Computed values

r²SCAN+rVV10 run on PrB2O4Cl (space group P-1) (remark: 4f levels left out) finished: theoretical Eg (direct) = 5.73 eV
r²SCANh run on LiTlCl2 (space group I4/mcm) finished: theoretical Eg (direct) = 2.76 eV, theoretical Eg^SOC = 2.52 eV, density = 4.86 g/cm^3, energy above the convex hull of competing phases = 32 meV atom⁻¹
r²SCAN+rVV10 run on Na2GeS3 (space group Cc) finished: theoretical Eg (direct) = 2.07 eV
HSE06 hybrid DFT run on Na2MgSiO4 (space group Pc) finished: theoretical Eg (direct) = 5.75 eV